Computed values

When Sr2CuInO3S (P4/nmm) is calculated with r2SCAN (remark: has imaginary modes), the lowest phonon frequency ω_min (imaginary shown as negative) is -91 cm⁻¹, the highest lattice vibrational frequency is 733 cm⁻¹ and the highest long-wavelength LO phonon frequency ω_LO is 686 cm⁻¹. We ran r2SCAN on Ag2HgSiO4 (Fmm2) (remark: has imaginary modes) and found that its lowest phonon frequency ω_min (imaginary shown as negative) is -33 cm⁻¹.